* Cu (Fm-3m), F-P pair (F on Cu's site and P on Cu's site), 108-site supercell, 3.22 Å apart, on lattice sites 3.57 Å apart, sharing 4 host neighbours: DFT (r2SCAN) relaxation volume change ΔV_rel on pairing -0.3 Å^3, largest shift in position of any host atom 0.06 angstrom, Bader charge on F -0.76 e, d_min(F-Cu) 2.25 angstrom, offset Δr(F) from the lattice site 0.38 angstrom, Bader charge on P -0.60 e